Computed values

Formula & Symmetry & Case & Method & Remark & Result & expt. \\
\hline
BaPd2S4 & P21/m & +0.8% biaxial strain in the (001) plane & DFT (PBEsol) & - & calculated band gap 0.87 eV & - \\
tetragonal MgSn2Y3 & P4/mmm & - & DFT (r2SCAN) & - & density 5.434 g/cm³; mean distance to the nearest neighbour 3.251 Å; lattice constant a 3.840 Å; lattice constant c 10.95 Å; mean distance from the Sn site to its 8 nearest neighbours 3.278 Å & - \\
monoclinic ordered Ga0.8Al0.2Sb & Cm & +1.5% uniaxial deformation along [0001] & DFT (r2SCAN) & - & calculated smallest direct gap 0.433 eV & Ga0.8Al0.2Sb (alloy, F-43m): band gap 0.94 eV (300 K, cast ingot, p-type 8.6e17 to 2.8e18 cm-3, optical) \\
orthorhombic Al2CoCu & Cmme & - & DFT (r2SCAN) & - & density of states within about 0.2 eV of the Fermi level 0.105 states/eV per atom & - \\
zinc-blende magnesium telluride & - & under biaxial strain of +1% in the (110) plane, other dimensions fixed & DFT (PBEsol) & - & mean distance to the nearest neighbour 2.805 Å; shortest distance from Te to its first shell of neighbours 2.805 Å; longest distance from Te to its first shell of neighbours 2.810 Å & - \\
LiAlSnPbO6 & R3 & - & DFT (r2SCAN) & - & volume 11.1 Å³/atom & - \\
rhombohedral CoLa2MgO6 & R-3 & +0.8% uniaxial deformation along [0001] & DFT (PBEsol) & - & volume 11.3 Å³/atom & - \\
rhombohedral ordered Hf0.25Ti0.75O2 & R-3m & - & DFT (r2SCAN) & - & density 6.488 g/cm³; mean distance to the nearest neighbour 2.053 Å; lattice constant a 3.465 Å; lattice constant c 33.24 Å; mean distance from the Ti site to its 8 nearest neighbours 2.088 Å & - \\
tetragonal AlFeLa2O6 & P4/mmm & - & DFT (PBEsol) & doubtful & volume 10.7 Å³/atom & - \\
cubic cesium hexafluorostannate (Cs2SnF6) & Fm-3m & - & DFT (PBEsol) & without LO-TO splitting & highest zone-center phonon frequency 538 cm-1 & - \\
MoSi2-type Ti2Pd & I4/mmm & +1.5% shear strain between [100] and [001] & DFT (LDA) & - & density of states within about 0.2 eV of the Fermi level 0.665 states/eV per atom; mean Fermi velocity 4.001 10⁵ m/s & - \\
monoclinic HgPb5Se6 & C2/m & (001) biaxial strain, ε = +0.75% & DFT (PBEsol) & - & energy relative to the unstrained cell 0.582 meV/atom; mean in-plane stress, positive in tension 0.465 GPa & - \\